r2SCAN run on cubic hafnium(IV) nitride (space group I-43d) finished: K0 = 216 GPa [measured: bulk modulus = 227 GPa (cubic (c-Hf3N4))]
r2SCAN run on cubic In4GeS4(210) surface (space group Pa-3) finished: specific surface energy = 0.62 J m-2
r2SCAN run on hexagonal TbPt2Cu3(20-21) surface (space group P6/mmm) finished: specific surface energy = 1.64 J m-2
HSE06 run on tetragonal ordered CdTe0.2S0.8 (space group I-4m2) finished: computed Eg (direct) = 1.43 eV [measured: CdTe0.2S0.8 (alloy, wurtzite, P63mc): optical gap = 2.0 eV (film, direct allowed transition, optical transmission)]
r2SCAN run on cubic Ta3Al2N (space group P4_132), phosphorus in an interstitial position (P_{i}) (remark: with one N atom pushed out of its site, with the framework broken) finished: P–host binding energy for a single guest atom = -3.38 eV
r2SCAN run on cubic K3Ta4O12 (space group Im-3m) (remark: the magnetic order is undecided) finished: largest local moment = 0.09 μB, saturation magnetic polarisation Js = 0.05 T, absolute DOS spin polarization at EF = 77 %, min(E_non-FM) − EFM = 1 meV per magnetic atom
r2SCAN run on orthorhombic V3CAs (space group Cmcm), neutral carbon monovacancy (v_{C}), C-rich finished: formation energy = 1.42 eV
r²SCAN+rVV10 run on tetragonal La2YTe4 (space group I-42d) finished: crystal density = 6.71 g/cc, energy above the convex hull of competing phases = 52 meV atom⁻¹, cohesive energy of the solid = 5.02 eV/atom, density of states at the Fermi level = 0.80 per eV per atom
r²SCAN+rVV10 run on orthorhombic BiMg2O2(PO4) (space group Cmcm) finished: E_f = -2.54 eV/atom
r2SCAN run on triclinic Tl2SiSe3 (space group P-1) finished: volume = 30.0 Å³ per atom
r2SCAN run on Fe7Ni5 (space group Cmmm), neutral Fe vacancy, Fe-rich finished: formation energy = 1.66 eV
r²SCAN+rVV10 run on G-La2Si2O7 (space group P21/c) finished: elongation of the crystal's equilibrium form = 1.11, flatness of the Wulff polyhedron = 1.35, fraction of the Wulff shape covered by the predominant {hkl} family = 21 %, average surface energy of the equilibrium crystal shape = 1.25 J m-2, E_form (5 nm NP) = -3.383 eV/atom, Wulff crystal sphericity = 0.921